First-principles data

r2SCAN+D3(BJ) run on Ti3C2Ge (space group P6_3/mmc), under an applied pressure of 3 GPa finished: density of states within about 0.4 eV of the Fermi level = 0.294 states/eV per atom